crystal	space group	functional	volume per atom [Å³/atom]
B1 Ga3 N8 Sc4	No. 156	PBEsol	12